First-principles data

α-cristobalite SiO2(101) surface with 4.9 single silanol groups per nm², C atom (in C4H10AlO3; bonded to 2 H, O and C) of the adsorbed product of the step O-AlEt2* + O3 → O-AlEt(OOOEt)* (earlier: AlEt3 monomer binds at O-H and loses Et as C2H6), surface coverage 0.61 nm⁻²
functional: r²SCAN ΔSCF on r²SCAN+rVV10 geometries
remark: its lab check passed, but had no case like this; the product may have lower forms
C 1s BE (vs. E_vac of the adsorbate-free surface, one-point calibration to experiment): 291.37 eV

bare monoclinic-phase HfO2 (-111) substrate, C atom (in C2H6ClSi; bonded to 3 H and Si; one of 2 alike) of reacted SiMe2Cl2 (split into C2H6ClSi (on Hf and O) and Cl (on Hf)), surface coverage 0.76 nm⁻²
functional: PBEsol ΔSCF on r²SCAN+rVV10 geometries
remark: its lab check passed, but had no case like this; other products may be lower
C 1s BE (vs. E_vac of the adsorbate-free surface, one-point calibration to experiment): 289.80 eV

clean Ir(111), C atom (in CH3; bonded to 3 H, and to Ir of the surface) of the adsorbed product of the step AlMe2(OiPr) → AlMe(OiPr)* + Me*, surface coverage 0.98 nm⁻²
functional: PBEsol ΔSCF on r²SCAN+rVV10 geometries
remark: its lab check passed, but had no case like this; the product may have lower forms
C 1s core-level binding energy relative to EF (calibrated against one experimental peak): 282.82 eV

bare (111) face of Cu2O, C atom (bonded to 3 C and Ru; one of 2 alike) of intact adsorbed Ru(EtCp)2, surface coverage 0.81 nm⁻²
functional: PBEsol ΔSCF on r²SCAN+rVV10 geometries
remark: its lab check passed, but had no case like this; another termination may be more stable; the surface is metastable, as it has a lower form; less sure, as electrons probably drifted into a level that the hole pulls down
C 1s BE (vs. E_vac of the adsorbate-free surface, one-point calibration to experiment): 290.32 eV

clean (001)-oriented C54 TiSi2 surface, C atom (in C3H9Si; bonded to 3 H and Si; one of 2 alike) of reacted SiMe3(OMe) (split into C3H9Si (on Si and Ti) and CH3O (on Ti)), surface coverage 0.64 nm⁻²
functional: PBEsol ΔSCF on r²SCAN+rVV10 geometries
remark: its lab check passed, but had no case like this; the thin slab distorts; the surface is metastable, as it has a lower form; other products may be lower
C 1s core-level binding energy relative to EF (calibrated against one experimental peak): 284.24 eV

AlN(10-10) with one NH2 adsorbed at each top-layer Al site and one H at each top-layer N site, C atom (in C6H18N3Sn; bonded to 3 H and N; one of 6 alike) of the adsorbed product of the step N-H* + Sn(NMe2)4 → N-Sn(NMe2)3* + HNMe2, surface coverage 1.08 nm⁻²
functional: HSE06 ΔSCF on r²SCAN+rVV10 geometries
remark: its lab check passed, but had no case like this; the product may have lower forms
C 1s BE (vs. E_vac of the adsorbate-free surface, one-point calibration to experiment): 289.31 eV

Ru(0001) surface with a 1/4 ML p(2×2) oxygen adlayer in hcp hollow sites, C atom (bonded to 3 H and Pt; C-Pt 2.12 Å) of intact adsorbed Pt(MeCp)Me3, surface coverage 0.99 nm⁻²
functional: PBEsol ΔSCF on r²SCAN+rVV10 geometries
remark: its lab check passed, but had no case like this; partly dissociated, with a bond stretched by over 18%
C 1s core-level binding energy relative to EF (calibrated against one experimental peak): 283.21 eV

clean Cu(111), C atom (bonded to 3 H and C; 6.6 Å above the adsorbate-free surface's top heavy atom) of intact adsorbed Si(OEt)4, surface coverage 0.67 nm⁻²
functional: r²SCAN ΔSCF on r²SCAN+rVV10 geometries
remark: its lab check passed, but had no case like this; a charge-transfer final state, so the main line may lie higher
C 1s core-level binding energy relative to EF (calibrated against one experimental peak): 286.55 eV

hydroxyl-covered m-ZrO2(-111) with terminal OH at 2.3/nm², bridging OH at 2.3/nm² and H2O at 2.3/nm², C atom (in C9H24HfN3; bonded to 2 H, N and C; one of 3 alike) of the adsorbed product of the step O-H* + Hf(NEtMe)4 → O-Hf(NEtMe)3* + HNEtMe, surface coverage 0.75 nm⁻²
functional: HSE06 ΔSCF on r²SCAN+rVV10 geometries
remark: its lab check passed, but had no case like this; the product may have lower forms
C 1s BE (vs. E_vac of the adsorbate-free surface, one-point calibration to experiment): 290.04 eV

bare (100) face of TiN, C atom (bonded to O and Ru, and to Ti of the surface; one of 2 alike) of intact adsorbed RuCpEt(CO)2, surface coverage 0.86 nm⁻²
functional: RPBE ΔSCF on r²SCAN+rVV10 geometries
remark: its lab check passed, but had no case like this
C 1s core-level binding energy relative to EF (calibrated against one experimental peak): 285.30 eV

β-Si3N4(0001) (6.0 NH2/nm², 6.0 NH/nm²), C atom (in C4H13N2Si; bonded to 3 H and C; one of 2 alike) of the adsorbed product of the step N-SiH2(NEt2)* + NH2 → N-SiH(NH2)(NEt2)* + H (earlier: SiH2(NEt2)2 binds at N-H and loses NEt2 as HNEt2), surface coverage 0.67 nm⁻²
functional: HSE06 ΔSCF on r²SCAN+rVV10 geometries
remark: its lab check passed, but had no case like this; the product may have lower forms
C 1s BE (vs. E_vac of the adsorbate-free surface, one-point calibration to experiment): 289.25 eV

Si(100)-(2×1) with two F atoms per dimer, one at each end, C atom (bonded to 3 H and N; C-N 1.45 Å; one of 6 alike) of intact adsorbed Sn(NMe2)4, surface coverage 0.85 nm⁻²
functional: HSE06 ΔSCF on r²SCAN+rVV10 geometries
remark: its lab check passed, but had no case like this; at best metastable, as a reacted form is lower
C 1s BE (vs. E_vac of the adsorbate-free surface, one-point calibration to experiment): 291.91 eV

bare Ta(110), C atom (in C3H7O; bonded to 3 H and C; one of 2 alike) of reacted iPrOH (split into C3H7O (on Ta) and H (on Ta)), coverage 0.81 per nm²
functional: RPBE ΔSCF on r²SCAN+rVV10 geometries
remark: other products may be lower
C 1s core-level binding energy relative to EF (calibrated against one experimental peak): 284.89 eV

hydroxylated (001) surface of anatase TiO2 with 4.7 terminal OH groups per nm², C atom (in C9H24N3Ti; bonded to 3 H and C; one of 3 alike) of the adsorbed product of the step O-H* + Ti(NEtMe)4 → O-Ti(NEtMe)3* + HNEtMe, surface coverage 0.78 nm⁻²
functional: PBEsol ΔSCF on r²SCAN+rVV10 geometries
remark: its lab check passed, but had no case like this; the real surface's full reconstruction is left out; the product may have lower forms
C 1s BE (vs. E_vac of the adsorbate-free surface, one-point calibration to experiment): 289.81 eV

clean Mo(110), C atom (bonded to 2 H and C, and to 3 Mo of the surface; one of 2 alike) of intact adsorbed (2,4-dimethylpentadienyl)(ethylcyclopentadienyl)ruthenium, surface coverage 0.89 nm⁻²
functional: r²SCAN ΔSCF on r²SCAN+rVV10 geometries
remark: its lab check passed, but had no case like this; partly dissociated, with a bond stretched by over 18%
C 1s core-level binding energy relative to EF (calibrated against one experimental peak): 284.34 eV

bare W(110), C atom (in CF; bonded to F, and to 4 W of the surface) of reacted CF3 (split into CF (on W) and 2 × F (on W)), coverage 0.88 per nm²
functional: PBEsol ΔSCF on r²SCAN+rVV10 geometries
remark: its lab check passed, but had no case like this; other products may be lower
C 1s core-level binding energy relative to EF (calibrated against one experimental peak): 284.81 eV